Computed values

InTe in Fm-3m (-2.4% biaxial strain in the (001) plane) was studied in PET-OMat-S (machine-learned potential), where its E_strained − E_unstrained equals 9.871 meV/atom and its mean in-plane stress (negative in compression) equals -2.252 GPa.
α-CuInSe2 (+2.4% isotropic strain within the (100) plane) was studied in PBEsol, where its E_strained − E_unstrained equals 4.893 meV/atom and its mean in-plane stress (negative in compression) equals 1.413 GPa.
Ni3Cu5 in P2/m (-1.5% biaxial strain in the (010) plane) was studied in SevenNet-0 (machine-learned potential), where its E_strained − E_unstrained equals 3.180 meV/atom and its mean in-plane stress (negative in compression) equals -2.982 GPa.
Within PBEsol, In4AlP2Sb3 in R3m (+0.75% biaxial strain in the (0001) plane) is found to have an E_strained − E_unstrained of 1.017 meV/atom and a mean in-plane stress (negative in compression) of 0.739 GPa.
Within MACE-MPA-0 (machine-learned potential), Mn3SSe2 in #12 (+4.5% isotropic strain within the (010) plane) is found to have an E_strained − E_unstrained of 23.96 meV/atom and a mean in-plane stress (negative in compression) of 4.371 GPa.
Bi3Se4 in #166 (-0.8% uniaxial deformation along [1-100]) was studied in PBE+D3(BJ) (remark: doubtful), where its E_strained − E_unstrained equals -0.162 meV/atom.
Within PET-OMAD-S (machine-learned potential), CoGeNiSi in #26 (under +1.8% shear between [001] and [100]) is found to have an E_strained − E_unstrained of 1.674 meV/atom and a shear stress τ of 2.418 GPa.
Within LAK, a nanosheet of ClGePSn (in-plane εxx = εyy = +1.5%) is found to have an E_strained − E_unstrained of 1.899 meV/atom and a mean in-plane 2D stress (positive = tensile) of 0.800 N/m.
Ge8SSe7 in #6 (+1.2% isotropic strain within the (001) plane) was studied in LDA, where its E_strained − E_unstrained equals 1.799 meV/atom and its mean in-plane stress (negative in compression) equals 1.311 GPa.
C4MoNbTa2 in #8 (+2.4% equibiaxial strain in (001), other strain components zero) was studied in PET-OMAD-S (machine-learned potential), where its E_strained − E_unstrained equals 25.66 meV/atom and its mean in-plane stress (negative in compression) equals 14.90 GPa.
CoCuNi2 in #10 ([010] axis strained by -2.4%, remaining dimensions unchanged) was studied in MACE-MPA-0 (machine-learned potential), where its E_strained − E_unstrained equals 7.507 meV/atom and its σ (uniaxial, tension positive) equals -9.361 GPa.
Within Tersoff (force field), GeSi2 in #8 (+2% uniaxial deformation along [100]) is found to have an E_strained − E_unstrained of 3.614 meV/atom and a σ (uniaxial, tension positive) of 2.796 GPa.
Within PET-MAD-S 1.6+D3(BJ) (machine-learned potential), O6Si2Ti in #21 (+2.4% isotropic strain within the (100) plane) is found to have an E_strained − E_unstrained of 8.347 meV/atom and a mean in-plane stress (negative in compression) of 3.692 GPa.
AlGa in #12 (+3% isotropic strain within the (001) plane) was studied in MACE-MPA-0 (machine-learned potential), where its E_strained − E_unstrained equals 5.935 meV/atom and its mean in-plane stress (negative in compression) equals 1.708 GPa.
TaNbN2 in Imm2 (+1% uniaxial strain along [001]) was studied in AM05, where its E_strained − E_unstrained equals 1.710 meV/atom and its σ (uniaxial, tension positive) equals 5.350 GPa.
Within PET-OMAD-S (machine-learned potential), Cr5B3 in I4/mcm (-3.6% uniaxial strain along [001]) is found to have an E_strained − E_unstrained of 15.58 meV/atom and a σ (uniaxial, tension positive) of -16.41 GPa.
Ga6In2S3Se5 in #156 (-2.25% isotropic strain within the (0001) plane) was studied in PBE+D3(BJ), where its E_strained − E_unstrained equals 9.266 meV/atom and its mean in-plane stress (negative in compression) equals -2.650 GPa.
Co2Hf in #227 (-1% isotropic strain within the (001) plane) was studied in MACE-MPA-0 (machine-learned potential), where its E_strained − E_unstrained equals 1.779 meV/atom and its mean in-plane stress (negative in compression) equals -2.121 GPa.
Within PET-MAD-S 1.6 (machine-learned potential), cubic BaTiO3 in Pm-3m (-2% biaxial strain in the (111) plane) is found to have an E_strained − E_unstrained of 12.58 meV/atom and a mean in-plane stress (negative in compression) of -8.142 GPa.
tetragonal BCr in #141 (under +6.75% shear between [110] and [001]) was studied in PET-MAD-S 1.6 (machine-learned potential), where its E_strained − E_unstrained equals 23.40 meV/atom and its shear stress τ equals 13.79 GPa.
Pd3PtRu2Si3 in #38 (-1% isotropic strain within the (001) plane) was studied in MACE-MPA-0 (machine-learned potential), where its E_strained − E_unstrained equals 1.994 meV/atom and its mean in-plane stress (negative in compression) equals -2.286 GPa.
Within SevenNet-l3i5 (machine-learned potential), Ba2O6PrSb in #225 (+2.4% equibiaxial strain in (110), other strain components zero) is found to have an E_strained − E_unstrained of 15.36 meV/atom and a mean in-plane stress (negative in compression) of 5.791 GPa.
Within r2SCAN, cubic BiRb3 in #225 (+0.75% uniaxial deformation along [111]) is found to have an E_strained − E_unstrained of 0.202 meV/atom and a σ (uniaxial, tension positive) of 0.189 GPa.
tsumoite (BiTe) (-3% isotropic strain within the (0001) plane) was studied in PET-MAD-S 1.6+D3(BJ) (machine-learned potential), where its E_strained − E_unstrained equals 9.945 meV/atom and its mean in-plane stress (negative in compression) equals -1.549 GPa.
Mo4S5Se3 in #6 (-0.8% isotropic strain within the (001) plane) was studied in PBE+D3(BJ), where its E_strained − E_unstrained equals 2.066 meV/atom and its mean in-plane stress (negative in compression) equals -2.107 GPa.
S3Se5W4 in #8 (+1.5% uniaxial deformation along [010]) was studied in GFN1-xTB (tight binding), where its E_strained − E_unstrained equals 2.244 meV/atom and its σ (uniaxial, tension positive) equals 2.595 GPa.
Within MACE-MPA-0 (machine-learned potential), CdZnIn4O8 in F-43m (-1% biaxial strain in the (110) plane) is found to have an E_strained − E_unstrained of 1.781 meV/atom and a mean in-plane stress (negative in compression) of -2.082 GPa.
Within PBEsol, Co7Mn in #123 (-2.4% isotropic strain within the (001) plane) (remark: doubtful) is found to have an E_strained − E_unstrained of 13.11 meV/atom.
AgIO4 in #121 (-1% isotropic strain within the (001) plane) was studied in vdW-DF, where its E_strained − E_unstrained equals 0.612 meV/atom and its mean in-plane stress (negative in compression) equals -0.596 GPa.
B7N4P3 in #160 (+1.5% equibiaxial strain in (0001), other strain components zero) was studied in GFN1-xTB (tight binding), where its E_strained − E_unstrained equals 6.484 meV/atom and its mean in-plane stress (negative in compression) equals 7.873 GPa.
Within PBEsol, AlMo6Pt in #200 (+2% uniaxial deformation along [001]) is found to have an E_strained − E_unstrained of 7.894 meV/atom and a σ (uniaxial, tension positive) of 8.400 GPa.
Within PET-OMat-S+D3(BJ) (machine-learned potential), a sheet of GaTe (+2.4% biaxial strain in its plane) is found to have an E_strained − E_unstrained of 9.184 meV/atom and a mean in-plane 2D stress (positive = tensile) of 1.599 N/m.